First-principles data

Within HSE06, with the vacuum from r2SCAN, the (112) surface of tetragonal LuTaO₄ (space group I4₁/a) (against: SiC) is found to have a HSE06 ionisation potential (IP) of 8.70 eV and an electron affinity χ calculated with HSE06 of 2.66 eV.

The (001) surface of tetragonal TlAl₃P₂Se₂ (space group I4̄m2) was studied in HSE06, with the vacuum from r2SCAN+rVV10, where its HSE06 ionisation potential (IP) equals 4.30 eV and its electron affinity χ of the lowest-energy surface calculated with HSE06 equals 2.11 eV.

The (101̄4) surface of rhombohedral KNb₃O₆(SeO₃)₂ (space group R3̄m) was studied in HSE06, with the vacuum from r2SCAN+rVV10, where its HSE06 ionisation potential (IP) equals 8.58 eV and its electron affinity χ of the lowest-energy surface calculated with HSE06 equals 4.15 eV.

The (0001) surface of Pb2(BO3)Br (space group P321) was studied in HSE06, with the vacuum from r2SCAN+rVV10, where its HSE06 ionisation potential (IP) equals 7.01 eV and its electron affinity χ calculated with HSE06 equals 2.75 eV.

The (110) surface of K4In2O3 (space group C2/m) was studied in HSE06, with the vacuum from r2SCAN+rVV10, where its HSE06 ionisation potential (IP) equals 2.02 eV and its electron affinity χ calculated with HSE06 equals 0.82 eV.